LDA predicts that a neutral missing Sc atom (next to 1 Cu and 1 Ru) in triclinic Sc8RuCu2 (No. 2) (33-atom cell) (remark: doubtful: a label or description may not fit the structure that was computed) has a density of states within about 0.4 eV of the Fermi energy of 0.985 states/eV per atom.
r2SCAN gives a neutral Te-on-Pt antisite (next to 2 Ag and 4 Te) in Pt2AgTe3 (P-3m1) (36-atom cell) a density of states within about 0.4 eV of the Fermi energy of 0.251 states/eV per atom.
OFR2 predicts that HfW2C2 (R-3m) has a density of states within about 0.4 eV of the Fermi energy of 0.425 states/eV per atom.
r2SCAN gives a neutral missing Ni atom (site 5 of 5) in orthorhombic PtPd2Ni5 (No. 25) (32-atom cell) (remark: doubtful: the cells may be in different spin or electronic states, so their differences needn't come from the stated change) a density of states within about 0.4 eV of the Fermi energy of 1.050 states/eV per atom, a spin polarisation in the vicinity of the Fermi level of -69.18 % and a net magnetic moment of the simulation cell (spin only) of 20.24 μB.
OFR2 gives Cl replacing S (4-fold site) in hexagonal V3S4 (No. 176) (12.5% Cl) a density of states within about 0.4 eV of the Fermi energy of 0.436 states/eV per atom.
LDA gives a neutral Rh antisite on the Ti site in cubic Ti6Rh7Al16 (No. 225) (29-atom cell) a density of states within about 0.4 eV of the Fermi energy of 0.507 states/eV per atom.
r2SCAN+D3(BJ)-ATM predicts that a neutral missing Pt atom (site 3 of 3) in rhombohedral SrPt3 (No. 166) (36-atom cell) has a density of states within about 0.4 eV of the Fermi energy of 0.542 states/eV per atom.
N12 predicts that neutral interstitial H in monoclinic ordered Ta0.375Nb0.625As0.375P0.625 (No. 8) (32-atom cell) has a density of states within about 0.4 eV of the Fermi energy of 0.278 states/eV per atom.
PBEsol gives Ta replacing Nb (site 2 of 3) in orthorhombic Nb5SnGe2 (No. 69) (1 in 20) a density of states within about 0.4 eV of the Fermi energy of 0.456 states/eV per atom.
HSE06 predicts that orthorhombic Sc4As3Te (No. 65) has a density of states within about 0.4 eV of the Fermi energy of 0.236 states/eV per atom.
vdW-DF-C09 gives epsilon-TaN (No. 189) a density of states within about 0.4 eV of the Fermi energy of 0.106 states/eV per atom.
r2SCAN predicts that orthorhombic Co5PdNi6 (No. 65) has a density of states within about 0.4 eV of the Fermi energy of 0.874 states/eV per atom, a spin polarisation in the vicinity of the Fermi level of -69.66 % and a highest spin moment of any atom of 2.076 μB.